Simulation summary

Compound & Space group & System & Method & Result & expt. \\
\hline
BaSnO3 & R-3 & at 15 GPa & mBEEF & computed energy gap 4.0 eV & BaSnO3 (perovskite, Pm-3m) at ambient pressure: band gap 3.1 eV \\
TiW₃S₆Se₂ & R3̄m, No. 166 & - & TASK & density of electronic states g(E) within roughly 0.4 eV on either side of the Fermi level 0.497 states/eV per atom & - \\
stannite-type CuMn2InSe4 & I-42m & +0.5% uniaxial strain along [110] & DFT-r2SCAN & harmonic mean of the directional hole effective masses 0.740 m_0; maximum local spin moment 4.356 μB; total energy per atom referenced to zero strain 0.101 meV per atom; applied uniaxial stress (σ > 0 for tension) 0.266 GPa & - \\
Ta₅Pd₂ & I4/mmm, No. 139 & - & EAM (force field) & lowest optical phonon frequency at Γ (imaginary shown as negative) 61.53 1/cm & - \\